C [Fd-3m], Cu on C's site, charge +1, spin 1, about C3v symmetry, nucleus: C with 4 C at 1.52 to 1.55 Å, 3.92 Å from the atom with the most spin, mean of 6 alike
functional: DFT-HSE06
isotropic ¹³C hyperfine coupling constant: 12.9 MHz
axial component b of the carbon-13 hyperfine tensor (A∥ = a + 2b): 2.47 MHz
Voronoi atomic spin population ρ: 0.035 electrons
s-orbital spin population in the atom's PAW sphere: 0.004 electrons
l = 1 component of the spin population in the atom's PAW sphere: 0.023 electrons

4H-SiC, pair made of a substitutional boron impurity at the silicon site and oxygen at an interstitial site, 4H polytype, charge 0, spin 1/2, on the hexagonal site of Si, about C1 symmetry, nucleus: C with 4 Si at 1.87 to 1.89 Å, 2.83 Å from the atom with the most spin, mean of 2 alike
functional: r2SCAN on HSE06 geometries
remark: in a test radical the isotropic part was over 25% off the all-electron value
isotropic ¹³C hyperfine coupling constant: 28.6 MHz
axial component b of the carbon-13 hyperfine tensor (A∥ = a + 2b): 4.75 MHz